Q: What does ωB97M-V//ωB97X-D3(BJ) give for gaseous HCOCl (name: formyl chloride) (remark: not checked against measurements; spin-contaminated)?
A: The vertical electron detachment energy of the weakly bound anionic fragment complex is 3.42 eV.

Task: estimate the r2SCAN meta-GGA result for an N vacancy near the interface of Si3N4 on the polar faces of GaN (3.9 Å into the GaN from interface 1, the Ga face, (0001), of GaN against Si3N4, total charge +2, reaction: H in the N vacancy → the vacancy + H on a nearby anion) (remark: one path at one site in one model; the products have a lower arrangement; not checked against measurements).
Answer: reaction energy, ΔE 1.21 eV